First-principles data

| Compound | Symmetry | System | Theory | Remark | Energy of formation [eV/atom] |
|---|---|---|---|---|---|
| Mn₂Sb₂Sn₄O₁₃ | Imm2, No. 44 | - | PBE+U | - | -1.75 |
| ScInN₂ | P3m1, No. 156 | ordered P3m1 structure with 38% unlike-atom pairs | PET-MAD-S 1.6 (machine-learned potential) | - | -1.03 |
| Ga₂MgAs₂ | R-3m, No. 166 | - | PET-MAD-S 1.6 (machine-learned potential) | - | -0.42 |
| B₆N₅P | Cm, No. 8 | - | SevenNet-l3i5 (machine-learned potential) | - | -0.84 |
| Ta5NbC2N4 | Cm | - | PBE | - | -0.90 |
| Cu₂AgCo | Pmm2, No. 25 | - | LDA | doubtful: it includes the strain energy of another functional's geometry | 0.28 |
| Ga3Al3As2PSb3 | P31m | P31m order with 33% unlike pairs | SCAN | doubtful: it includes the strain energy of another functional's geometry | -0.31 |
| Ti₂ZrHfO₈ | P422, No. 89 | - | PBEsol | - | -3.36 |
| SnInAu | P3m1, No. 156 | - | PBE | - | -0.12 |
| BaZrS₃ (barium zirconium sulfide) | P6₃/mmc, No. 194 | - | PBE | doubtful: it includes the strain energy of another functional's geometry | -1.82 |
| TiHfCN | P4/mmm, No. 123 | - | PBEsol | - | -1.49 |
| Au₅Sr | P6/mmm, No. 191 | - | PET-OMat-S (machine-learned potential) | - | -0.47 |